Dy2MgPd2 in P4/mbm
functional: DFT-PBE
theoretical density: 8.33 g/cc
energy relative to competing phases: 4 meV/atom
DOS at the Fermi level: 0.73 per eV per atom

strontium thorium ruthenium oxide (Sr4ThRu3O12) in P2_1/c
functional: DFT-r2SCAN
formation enthalpy: -2.37 eV atom⁻¹

radium zinc phosphide (Ra2ZnP2) in Ibam
functional: DFT-HSE06
theoretical band gap: 1.27 eV

strontium beryllium chromium nitride (Sr2BeCrN4) in Cmc2_1
functional: DFT-PBEsol
formation enthalpy: -1.02 eV atom⁻¹

strontium cobalt ruthenium oxide (Sr2CoRuO6) in C2/m
functional: r2SCAN+U
theoretical E_g (direct): 0.99 eV

GeTaS3 in P2_1/m
functional: DFT-HSE06
theoretical band gap: 0.00 eV

titanium nickel zinc carbide (Ti2NiZnC2) in P4mm
functional: DFT-r2SCAN
bulk modulus B_0: 187 GPa

Gd2Ir6Cu6Zn5 intermetallic in R-3m
functional: DFT-r2SCAN
max. atomic moment: 7.06 Bohr magnetons
spontaneous magnetization: 0.58 T
absolute DOS spin polarization at E_F: 5 %
energy of the lowest non-ferromagnetic order relative to the ferromagnetic state: -1 meV per magnetic atom

NaOH·3H2O in Cm
functional: r2SCAN+rVV10
average volume per atom: 8.1 Å³/atom

Ta4SiO12 in I-4
functional: DFT-r2SCAN
net spin moment: 0.00 μB/atom

Pt2ZnAl in P4/mmm
functional: DFT-r2SCAN
average volume per atom: 14.3 Å³/atom

gadolinium bismuth aluminum oxide (GdBiAl2O6) in R3
functional: DFT-r2SCAN
remark: the magnetic order is undecided
max. atomic moment: 6.88 Bohr magnetons
spontaneous magnetization: 0.77 T
energy of the lowest non-ferromagnetic order relative to the ferromagnetic state: 0.0 meV per magnetic atom

NiCoO4 in P2/m, double counting: following, kelvin: 600
functional: PBEsol+DMFT at 600 K, paramagnetic
PM-state E_gap (DMFT): 0.0 eV
m*/m_DFT from DMFT: 3.1
γ per formula unit (DMFT): 43.4 mJ/(mol K²)
DMFT long-time local moment along one axis in the paramagnetic state, maximum over sites: 0.9 Bohr magnetons
largest unscreened (instantaneous) local moment along one axis within DMFT: 1.59 Bohr magnetons

lutetium cobalt indium oxide (LuCo2InO6) in Pmc2_1
functional: DFT-r2SCAN
average volume per atom: 9.9 Å³/atom

CaFeO(PO4) in C2/c
functional: DFT-HSE06
formation enthalpy: -2.51 eV atom⁻¹

iron iridium technetium oxide (Fe2IrTcO8) in Imm2
functional: DFT-r2SCAN
formation enthalpy: -1.40 eV atom⁻¹

magnesium titanium nitride (Mg2Ti3N5) in I4_1/a
functional: DFT-r2SCAN
average volume per atom: 9.6 Å³/atom

DyWO4Cl in C2/m
functional: r2SCAN+rVV10
formation enthalpy: -2.88 eV atom⁻¹

lithium beryllium hydride (Li2BeH4) in P-42c
functional: DFT-r2SCAN
theoretical density: 0.43 g/cc
energy relative to competing phases: 92 meV/atom
energy of cohesion: 2.59 eV atom⁻¹

HfNbSCl7 in P-1
functional: r2SCAN+rVV10
theoretical density: 3.52 g/cc
energy of cohesion: 4.36 eV atom⁻¹

SrZnB2O5 in C2
functional: DFT-PBE
theoretical E_g (direct): 4.10 eV

Cs2PbO2F2 in I4/mmm
functional: r2SCAN+rVV10
formation enthalpy: -2.05 eV atom⁻¹

bismuth oxide (Bi2O3) in Cm
functional: optB86b-vdW
net spin moment: 0.00 μB/atom

spinel MnCr2S4 in Fd-3m
functional: DFT-PBE
theoretical density: 3.77 g/cc
energy relative to competing phases: -17 meV/atom
energy of cohesion: 4.20 eV atom⁻¹